With r2SCAN, we obtain for Co3CuAl4 (Im-3m) a density of 6.14 g/cm³, an energy above competing phases of 25 meV/atom, a cohesive energy of 4.50 eV/atom and a states at Fermi level of 0.33 per eV per atom. With r2SCAN+U, we obtain for NiTeO4 (P21/c) (remark: not an altermagnet) a spin polarisation of a current along its best direction of 0.00 %, a largest altermagnetic splitting of 0.00 eV and a mean altermagnetic splitting of 0.000 eV.